Computed values

formula & space group & system & method & remark & result \\
\hline
yttrium aluminum garnet (YAG) & - & substitutional phosphorus impurity at the yttrium site (P_{Y}), chemical potentials referenced to the elemental phases & r2SCAN with HSE06 band edges & not checked against measurements & defect formation energy E^f for a mid-gap Fermi level 8.63 eV; most stable charge state with the Fermi level at midgap 0.00 e \\
monoclinic hafnia & P21/c, monoclinic & substitutional scandium impurity at the hafnium site (Sc_{Hf}), charge 0, spin 1/2, about C1 symmetry, nucleus: Hf with 7 O at 2.03 to 2.21 Å, 2.14 Å from the atom with the most spin & r2SCAN on HSE06 geometries & a lower, rearranged state exists; the isotropic part lacks core polarization & A_iso(¹⁷⁷Hf) -17.8 MHz; ¹⁷⁷Hf anisotropic hyperfine parameter b (A∥ = a + 2b) -0.66 MHz \\
tantalum carbide (TaC) & Fm-3m, cubic & copper diffusion by exchange with a vacancy, C-site substitutional–vacancy pair, vacancy also on the C site & r2SCAN & - & copper Bader net charge in the minimum-energy state -1.08 e; m_Cu, lowest-energy state 0.0 μ_B; defect relaxation volume in the ground state 7.2 Å³; shortest Cu-Ta distance in the lowest-energy state 2.40 Å \\
NiCuSb2 & P-3m1, trigonal & - & r2SCAN + SOC & not checked against measurements & spin-summed Fermi surface area 25.8 Å⁻²; mean Fermi velocity vF 9.02 ×10⁵ m/s; Fermi-level DOS per atom 0.348 states/(eV atom) \\
diamond cubic silicon & - & germanium interstitial defect (Ge_{i}), charge +2, atom: Si with 4 Si at 2.35 to 2.45 Å and 1 Ge at 2.50 Å, 2.5 Å from the defect & r2SCAN ΔSCF & such values missed their lab check; one k-point can split like atoms by about 0.3 eV; the frozen core may make Si's shifts 10 to 20% too large & Si 2p XPS chemical shift relative to the defect-free host 1.04 eV; initial-state Si 2p binding-energy shift with respect to the pristine crystal 1.17 eV; final-state relaxation contribution to the Si 2p BE shift from the perfect-lattice value -0.13 eV \\
bare NiAl(110) & - & surface Ni atom (bonded to 6 Al and 4 Ni, and to C of the adsorbate; 0.1 Å below the adsorbate-free surface's top heavy atom; one of 2 alike) beside reacted ZnMe2 (split into CH3Zn (on Al and Ni) and CH3 (on Al and Ni)), coverage 1.08 per nm² & RPBE ΔSCF on r2SCAN+rVV10 geometries & its lab check passed, but had no case like this; other products may be lower & Ni 2p3/2 binding energy (referenced to the Fermi level, calibrated to one measured line) 852.59 eV; Ni 2p3/2 relative binding energy (substrate line set to zero) -0.29 eV \\
the reaction H2O* + O* → 2 OH* on Ir(211) & - & - & RPBE//rev-vdW-DF2 & not checked against measurements & reaction energy at infinite separation of the adsorbed species -0.38 eV \\
clean Pt(111) & - & inhibitor layer of acetylacetone (enol) (bound by Hacac → C5H7O2* + ½ H2), simulation cell cross-section 1.67 nm² & RPBE//r2SCAN+rVV10 & r2SCAN+rVV10 missed its lab check on layers' densities and losses; the first product reacted further & full-layer coverage, until sites run out or further molecules gain over 0.9 eV less than the first 2.4 molecules per nm² \\
ruthenium (Ru) & Fm-3m, cubic & Ru-site V at the (111) ISF & r2SCAN & not checked against measurements & segregation energy at the site closest to the fault plane (negative = bound) -0.034 eV \\
S substituting for Mo at the (112)[1-10] symmetric tilt grain boundary in C11b MoSi2 & - & most stable site, one solute atom per 0.82 nm² & r2SCAN & - & shortest S-Si distance from the solute 2.34 Å; shortest S-Mo distance from the solute 2.56 Å; site volume of the S solute from Voronoi tessellation 16.5 Å³ \\
a-InZnO (In:Zn = 1:5) & - & O atom (neighbours Zn at 1.97 Å (which has 3 O), Zn at 1.97 Å (4 O), Zn at 1.98 Å (4 O), In at 2.13 Å (5 O); 3.66 Å from the defect) at an O vacancy holding one H (charge +1; as H on metal; the missing O was bonded to 1 In and 3 Zn; nearest metals Zn at 1.9 Å, Zn at 2.0 Å, In at 2.4 Å, Zn at 2.8 Å and Zn at 3.1 Å) & r2SCAN & not checked against measurements; a learned potential made the glass; without the cell's charged background, about 0.2 eV higher per unit of positive charge; with the core hole its sign may differ & ΔEB(O 1s, initial state) with respect to the pristine-film O average 0.65 eV; O 1s binding energy shift without final-state effects, relative to the same atom in the absence of the defect 0.41 eV \\
an adatom of Zr on free-standing monolayer 1T-ZrSe2 & - & - & r2SCAN+rVV10 & depends on the cell's size; not checked against measurements & neutral-defect formation energy with μ_Zr from hcp Zr 0.68 eV; E_f (q = 0, Zr-rich) 0.68 eV; E_f (q = 0, Se-rich) 5.17 eV \\